First-principles data

Sr₄Cu₃Ga (space group Pmm2, orthorhombic) by DFT (r2SCAN) => principal component of the electric field gradient at the gallium site -5.59 ×10²¹ V/m², EFG asymmetry parameter η at the Ga site 0.42, magnitude of the Ga quadrupole coupling constant 23.1 MHz, position of the highest-frequency peak in the gallium NQR spectrum 11.9 MHz
VMn₄Ga (space group C2/m, monoclinic) by DFT (r2SCAN) => principal component of the electric field gradient at the vanadium site 1.78 ×10²¹ V/m², EFG asymmetry parameter η at the V site 0.85, magnitude of the V quadrupole coupling constant 2.24 MHz, position of the highest-frequency peak in the vanadium NQR spectrum 0.442 MHz, principal component of the electric field gradient at the gallium site 3.85 ×10²¹ V/m², EFG asymmetry parameter η at the Ga site 0.29
Zr₂P (space group Pnma, orthorhombic) by DFT (r2SCAN) => principal component of the electric field gradient at the phosphorus site 3.05 ×10²¹ V/m², EFG asymmetry parameter η at the P site 0.16
HAsTeO₅ (space group P2₁/c, monoclinic) by r²SCAN+rVV10 => principal component of the electric field gradient at the hydrogen site 3.21 ×10²¹ V/m², EFG asymmetry parameter η at the H site 0.12, magnitude of the H quadrupole coupling constant 0.222 MHz, position of the highest-frequency peak in the hydrogen NQR spectrum 0.173 MHz, principal component of the electric field gradient at the arsenic site 6.22 ×10²¹ V/m², EFG asymmetry parameter η at the As site 0.37
Mg₁₄CoVO₁₆ (space group P4/mmm, tetragonal) by r²SCAN+U => principal component of the electric field gradient at the cobalt site 10.7 ×10²¹ V/m², EFG asymmetry parameter η at the Co site 0.06, magnitude of the Co quadrupole coupling constant 109 MHz, position of the highest-frequency peak in the cobalt NQR spectrum 23.3 MHz, principal component of the electric field gradient at the vanadium site -0.88 ×10²¹ V/m², EFG asymmetry parameter η at the V site 0.01
K₂Mg(NH₂)₄ (space group P2₁/c, monoclinic) by DFT (r2SCAN) => principal component of the electric field gradient at the magnesium site -0.60 ×10²¹ V/m², EFG asymmetry parameter η at the Mg site 0.52, magnitude of the Mg quadrupole coupling constant 2.87 MHz, position of the highest-frequency peak in the magnesium NQR spectrum 0.822 MHz
barium iodate (Ba(IO₃)₂) (space group C2/c, monoclinic) by DFT (r2SCAN) => principal component of the electric field gradient at the barium site -8.34 ×10²¹ V/m², EFG asymmetry parameter η at the Ba site 0.60, magnitude of the Ba quadrupole coupling constant 47.6 MHz, position of the highest-frequency peak in the barium NQR spectrum 25.2 MHz, principal component of the electric field gradient at the iodine site -54.7 ×10²¹ V/m², EFG asymmetry parameter η at the I site 0.08
Y2Bi2O7 (space group Fd-3m) by DFT (r2SCAN) => principal component of the electric field gradient at the yttrium site -6.00 ×10²¹ V/m², EFG asymmetry parameter η at the Y site 0.00, principal component of the electric field gradient at the bismuth site 24.3 ×10²¹ V/m², EFG asymmetry parameter η at the Bi site 0.00, magnitude of the Bi quadrupole coupling constant 248 MHz, position of the highest-frequency peak in the bismuth NQR spectrum 41.4 MHz
V6PtGa (space group Amm2) by DFT (r2SCAN) => principal component of the electric field gradient at the gallium site -1.11 ×10²¹ V/m², EFG asymmetry parameter η at the Ga site 0.14, magnitude of the Ga quadrupole coupling constant 4.58 MHz, position of the highest-frequency peak in the gallium NQR spectrum 2.30 MHz
CaPtP (space group P2₁3, cubic) by DFT (r2SCAN) => principal component of the electric field gradient at the calcium site 1.06 ×10²¹ V/m², EFG asymmetry parameter η at the Ca site 0.00, magnitude of the Ca quadrupole coupling constant 1.05 MHz, position of the highest-frequency peak in the calcium NQR spectrum 0.225 MHz, principal component of the electric field gradient at the phosphorus site -1.35 ×10²¹ V/m², EFG asymmetry parameter η at the P site 0.00
La₃Mg₄Pt₄ (space group Immm, orthorhombic) by DFT (r2SCAN) => principal component of the electric field gradient at the magnesium site -0.64 ×10²¹ V/m², EFG asymmetry parameter η at the Mg site 0.57, magnitude of the Mg quadrupole coupling constant 3.07 MHz, position of the highest-frequency peak in the magnesium NQR spectrum 0.871 MHz
La₆Ni₂N (space group P2₁/c, monoclinic) by DFT (r2SCAN) => principal component of the electric field gradient at the nickel site 7.28 ×10²¹ V/m², EFG asymmetry parameter η at the Ni site 0.34, magnitude of the Ni quadrupole coupling constant 28.5 MHz, position of the highest-frequency peak in the nickel NQR spectrum 14.5 MHz, principal component of the electric field gradient at the nitrogen site -0.75 ×10²¹ V/m², EFG asymmetry parameter η at the N site 0.48